MACE-MPA-0 (machine-learned potential) run on IrCr2PO8 (space group Cmmm) finished: Voigt–Reuss–Hill shear modulus = 114.0 GPa, isotropic Young's modulus in the Voigt–Reuss–Hill (VRH) scheme = 291.2 GPa, Poisson's ratio (Voigt–Reuss–Hill average) = 0.277, vL (polycrystal) = 7.600 km s⁻¹, polycrystalline transverse sound velocity = 4.220 km s⁻¹, Debye characteristic temperature from elastic data = 653.0 K
Stillinger-Weber (force field) run on cadmium zinc sulfide CdZnS2 (space group P-4m2, No. 115), (110)-plane biaxial strain: +0.8% finished: cell volume per atom = 22.3 Å³ per atom
r²SCAN run on LaTeSe2O (space group P4/nmm), +0.75% biaxial strain in the (001) plane finished: cell length a = 4.182 Å, lattice parameter c = 13.82 Å, calculated density = 6.053 g/cc, ⟨dNN⟩ = 2.577 Å, minimum first-shell distance around Se = 2.550 Å, maximum distance from Se to its first-shell neighbors = 3.217 Å
GGA-PBEsol run on hafnium iron arsenide HfFeAs (space group P-62m, No. 189) (remark: not the ground state) finished: polycrystalline transverse sound velocity = 2.388 km s⁻¹, Debye characteristic temperature from elastic data = 325.8 K
BLYP run on intermetallic MgInSnPb (space group P4mm, No. 99) finished: ΔHf = -0.01 eV/atom
r²SCAN run on barium gold vanadium selenide BaAu2VSe4 (space group I222, No. 23), ferromagnetic (110) planes stacked antiferromagnetically finished: magnetic moment = 0.00 Bohr magnetons per atom
r²SCAN run on scandium nitride (space group P4_2/mnm, No. 136), cell parameters taken from GaN finished: ⟨dNN⟩ = 1.924 Å, mean Sc-site bond distance (CN = 4) = 1.951 Å
r²SCAN+rVV10 run on rhodium manganese selenide RhMnSe4 (space group C2/m, No. 12) (remark: doubtful: it includes the strain energy of another functional's geometry) finished: ΔHf = -0.55 eV/atom
r²SCAN run on In3GaBSb5 (space group R3m, No. 160) finished: cell volume per atom = 30.5 Å³ per atom
HSE06+D3 run on LuHBrI (space group P-3m1), P-3m1 order with 15% unlike pairs finished: energy relative to the P-3m1 ordering with 10% unlike pairs = 0.544 meV per atom
LAK run on intermetallic Hf2AuAl (space group I4/mmm, No. 139) finished: cell volume per atom = 19.3 Å³ per atom
HSE06 run on Ge2Te3 (space group P-31m, No. 162), uniaxially strained by +1% along [0001] finished: DOS within ~0.2 eV of EF = 0.304 states/eV per atom
LDA run on perovskite rubidium calcium hydride, (001)-plane biaxial strain: +1.6% (remark: doubtful) finished: direction-averaged hole mass mh (harmonic mean) = 1.498 m₀
EAM (force field) run on L12 PdCu3 (space group Pm-3m, No. 221) finished: Voigt–Reuss–Hill shear modulus = 31.62 GPa, isotropic Young's modulus in the Voigt–Reuss–Hill (VRH) scheme = 87.39 GPa, elastic stiffness coefficient c11 = 140.6 GPa, elastic stiffness coefficient c12 = 114.7 GPa, elastic stiffness coefficient c44 = 56.52 GPa, Poisson's ratio (Voigt–Reuss–Hill average) = 0.382
r²SCAN run on intermetallic AlScPt2Ga2 (space group P-3m1, No. 164) finished: DOS within ~0.2 eV of EF = 0.381 states/eV per atom
MACE-MPA-0 (machine-learned potential) run on SnAsO4 (space group I-4m2, No. 119) finished: lowest optical phonon frequency at Γ (imaginary shown as negative) = -44.96 1/cm
MVS run on cobalt rhodium bismuth phosphide CoRh3Bi4P4 (space group P1, No. 1) finished: DOS within ~0.4 eV of EF = 0.229 states/eV per atom
GGA-PBEsol run on intermetallic V3Ru2 (space group P4/mmm, No. 123), (110)-plane biaxial strain: -1% finished: theoretical bandgap = 0.00 eV
GGA-PBEsol run on manganese cobalt boride MnCoB2 (space group Pmc2_1, No. 26) finished: cell volume per atom = 7.8 Å³ per atom
r²SCAN run on intermetallic Sc3Co2Zn (space group P4/mmm, No. 123) (remark: not the ground state; doubtful) finished: theoretical bandgap = 0.00 eV
SG4 run on intermetallic Ta3NbMo2 (space group I4/mmm, No. 139), (001)-plane biaxial strain: +0.5% finished: DOS within ~0.4 eV of EF = 0.983 states/eV per atom, energy relative to the unstrained structure = 0.733 meV per atom, mean in-plane stress σ∥ (positive = tensile) = 1.612 GPa
GGA-PBEsol run on In4AlN2Sb3 (space group Imm2, No. 44) (remark: doubtful) finished: ΔHf = 0.09 eV/atom
r²SCAN run on ScInGaAlSe6 (space group R3, No. 146) finished: bulk elastic modulus = 46 GPa
GGA-PBEsol run on scheelite-type lanthanum arsenate, cell parameters taken from LaSbO4 (remark: doubtful) finished: direction-averaged hole mass mh (harmonic mean) = 2.433 m₀
PET-OMat-S (machine-learned potential) run on intermetallic CrMn2Pd (space group Fm-3m, No. 225) finished: lowest optical phonon frequency at Γ (imaginary shown as negative) = 161.1 1/cm
PET-OMat-S (machine-learned potential) run on Fe4MnPdPt4Ni2 (space group P4mm) finished: Voigt–Reuss–Hill shear modulus = 75.41 GPa, isotropic Young's modulus in the Voigt–Reuss–Hill (VRH) scheme = 198.0 GPa, elastic stiffness coefficient c11 = 291.4 GPa, elastic stiffness coefficient c12 = 81.93 GPa, elastic stiffness coefficient c13 = 148.5 GPa, elastic stiffness coefficient c33 = 248.5 GPa
GGA-PBEsol run on TeSe3O (space group P1, No. 1), (001)-plane biaxial strain: +3% finished: direction-averaged hole mass mh (harmonic mean) = 0.770 m₀, energy relative to the unstrained structure = 5.003 meV per atom, mean in-plane stress σ∥ (positive = tensile) = 1.028 GPa
r²SCAN run on lead calcium tin oxide PbCaSn2O6 (space group P4/mmm, No. 123) (remark: doubtful) finished: direction-averaged hole mass mh (harmonic mean) = 1.432 m₀
r²SCAN run on magnesium indium iron chloride MgInFeCl6 (space group P312, No. 149) finished: calculated density = 3.152 g/cc, ⟨dNN⟩ = 2.487 Å, cell length a = 6.368 Å, lattice parameter c = 6.116 Å, mean Fe-site bond distance (CN = 6) = 2.434 Å
r²SCAN+rVV10 run on GeSnS2Te2 (space group P-3m1) finished: DOS within ~0.2 eV of EF = 0.432 states/eV per atom
HSE06 run on delta-Al3Ni2, [1-100]–[11-20] shear strain: +4.5% finished: DOS within ~0.2 eV of EF = 0.205 states/eV per atom
PET-OMat-S (machine-learned potential) run on uranium iridium silicide UIrSi2 (space group Immm, No. 71) finished: cell volume per atom = 17.7 Å³ per atom